Pbca ZrO2 doped with 6.25% Y on the cation sublattice, with 1.56% charge-compensating plus 1.56% uncompensated vacancies on the O sublattice, relaxed lattice parameters and positions (zero stress), one Zr30Y2O62 SQS, no configurational averaging
functional: DFT-PBEsol
remark: not checked against measurements
shortest edge of the pseudocubic cell: 5.036 Å
middle edge of the pseudocubic cell: 5.090 Å
longest edge of the pseudocubic cell: 5.254 Å

monoclinic (P21/c) HfO2 with Co on 3.12% of the cation sites and compensating vacancies on 1.56% of the O sites, stress-free, one quasi-random Hf31CoO63 cell
functional: DFT-r2SCAN
remark: not checked against measurements
shortest edge of the pseudocubic cell: 5.118 Å
middle edge of the pseudocubic cell: 5.171 Å
longest edge of the pseudocubic cell: 5.294 Å

tetragonal P42/nmc ZrO2 with Gd and Nb substituting 12.5% and 12.5% of the cations, respectively, relaxed lattice parameters and positions (zero stress), one Zr24Gd4Nb4O64 SQS, no configurational averaging
functional: DFT (LDA)
remark: not checked against measurements
shortest edge of the pseudocubic cell: 5.068 Å
middle edge of the pseudocubic cell: 5.085 Å
longest edge of the pseudocubic cell: 5.127 Å

Hf0.5Zr0.5O2 in the antipolar Pbca structure with a cation-site Ti doping level of 25%, relaxed lattice parameters and positions (zero stress), one Hf12Zr12Ti8O64 SQS, no configurational averaging
functional: DFT-r2SCAN
remark: not checked against measurements
shortest edge of the pseudocubic cell: 4.944 Å
middle edge of the pseudocubic cell: 5.017 Å
longest edge of the pseudocubic cell: 5.183 Å

antipolar orthorhombic HfO2 (Pbca) with 12.5 cat.% Gd, 6.25 cat.% Ti and charge-compensating oxygen vacancies (3.12% of O sites), relaxed lattice parameters and positions (zero stress), one Hf26Gd4Ti2O62 SQS, no configurational averaging
functional: DFT-PBEsol
remark: not checked against measurements
shortest edge of the pseudocubic cell: 5.030 Å
middle edge of the pseudocubic cell: 5.110 Å
longest edge of the pseudocubic cell: 5.222 Å

tetragonal (P42/nmc) ZrO2 with Y on 3.12% of the cation sites, Sc on 3.12% of the cation sites and compensating vacancies on 1.56% of the O sites, stress-free, one quasi-random Zr30YScO63 cell
functional: DFT-PBEsol
remark: not checked against measurements
shortest edge of the pseudocubic cell: 5.076 Å
middle edge of the pseudocubic cell: 5.076 Å
longest edge of the pseudocubic cell: 5.162 Å

tetragonal (P42/nmc) ZrO2 with uncompensated vacancies on 3.12% of the O sites, clamped to the polar phase's (001) plane at 0% biaxial strain, in its own lowest orientation, Zr32O62 cell
functional: DFT-r2SCAN
remark: not checked against measurements
shortest edge of the pseudocubic cell: 5.074 Å
middle edge of the pseudocubic cell: 5.082 Å
longest edge of the pseudocubic cell: 5.282 Å

(Gd,Si):HfO2, tetragonal P42/nmc, 12.5% Gd plus 6.25% Si cation-site substitution with compensating vacancies on 3.12% of O sites, relaxed lattice parameters and positions (zero stress), one Hf26Gd4Si2O62 SQS, no configurational averaging
functional: r2SCAN+rVV10
remark: not checked against measurements; the tetragonal cell is distorted, and is tetragonal only on average
shortest edge of the pseudocubic cell: 5.107 Å
middle edge of the pseudocubic cell: 5.108 Å
longest edge of the pseudocubic cell: 5.148 Å

tetragonal (P42/nmc) ZrO2:Gd with Gd at a cation-site fraction of 6.25% and compensating V_O at an O-site fraction of 1.56%, Zr30Gd2O63 SQS supercell, one configuration, matched to the polar phase's (111) plane at -3% biaxial strain, own lowest-energy orientation
functional: DFT-r2SCAN
remark: not checked against measurements; the tetragonal cell is distorted, and is tetragonal only on average
shortest edge of the pseudocubic cell: 5.136 Å
middle edge of the pseudocubic cell: 5.167 Å
longest edge of the pseudocubic cell: 5.325 Å

tetragonal (P42/nmc) HfO2:Sc with Sc at a cation-site fraction of 6.25% and compensating V_O at an O-site fraction of 1.56%, Hf30Sc2O63 SQS supercell, one configuration, matched to the polar phase's (001) plane at 0% biaxial strain, own lowest-energy orientation
functional: DFT (LDA)
remark: not checked against measurements; the tetragonal cell is distorted, and is tetragonal only on average
shortest edge of the pseudocubic cell: 4.977 Å
middle edge of the pseudocubic cell: 5.026 Å
longest edge of the pseudocubic cell: 5.174 Å

tetragonal ZrO2 (P42/nmc) containing 12.5 at.% Ge (cation basis) aggregated on adjacent cation sites, variable-cell relaxation to zero stress, Zr28Ge4O64 supercell
functional: DFT-HSE06
remark: not checked against measurements
shortest edge of the pseudocubic cell: 5.037 Å
middle edge of the pseudocubic cell: 5.046 Å
longest edge of the pseudocubic cell: 5.225 Å

tetragonal (P42/nmc) HfO2:Gd with Gd at a cation-site fraction of 12.5% and compensating V_O at an O-site fraction of 3.12%, Hf28Gd4O62 SQS supercell, one configuration, matched to the polar phase's (001) plane at 0% biaxial strain, own lowest-energy orientation
functional: DFT-PBEsol
remark: not checked against measurements; the tetragonal cell is distorted, and is tetragonal only on average
shortest edge of the pseudocubic cell: 5.063 Å
middle edge of the pseudocubic cell: 5.121 Å
longest edge of the pseudocubic cell: 5.250 Å

orthorhombic antipolar Hf0.5Zr0.5O2 (space group No. 61, Pbca) containing samarium on 12.5% of its cation sites and charge-balancing oxygen vacancies on 3.12% of its O sites, relaxed lattice parameters and positions (zero stress), one Hf14Zr14Sm4O62 SQS, no configurational averaging
functional: DFT-r2SCAN
remark: not checked against measurements
shortest edge of the pseudocubic cell: 5.093 Å
middle edge of the pseudocubic cell: 5.156 Å
longest edge of the pseudocubic cell: 5.286 Å

polar orthorhombic (Pca21) HfO2 with Si on 6.25% of the cation sites, clamped to the polar phase's (111) plane at +2% biaxial strain, in its own lowest orientation, one quasi-random Hf30Si2O64 cell
functional: DFT (LDA)
remark: not checked against measurements; the best-oriented polar phase is strongly distorted
shortest edge of the pseudocubic cell: 4.979 Å
middle edge of the pseudocubic cell: 4.987 Å
longest edge of the pseudocubic cell: 5.256 Å

tetragonal (P42/nmc) Hf0.5Zr0.5O2:Ca with Ca at a cation-site fraction of 3.12% and compensating V_O at an O-site fraction of 1.56%, Zr16Hf15CaO63 SQS supercell, one configuration, matched to the polar phase's (001) plane at -3% biaxial strain, own lowest-energy orientation
functional: DFT (LDA)
remark: not checked against measurements
shortest edge of the pseudocubic cell: 4.851 Å
middle edge of the pseudocubic cell: 5.043 Å
longest edge of the pseudocubic cell: 5.146 Å

orthorhombic antipolar ZrO2 (space group No. 61, Pbca) containing calcium on 3.12% of its cation sites and charge-balancing oxygen vacancies on 1.56% of its O sites, Zr31CaO63 SQS supercell, one configuration, matched to the polar phase's (111) plane at -2% biaxial strain, own lowest-energy orientation
functional: DFT-PBEsol
remark: not checked against measurements
shortest edge of the pseudocubic cell: 5.000 Å
middle edge of the pseudocubic cell: 5.061 Å
longest edge of the pseudocubic cell: 5.216 Å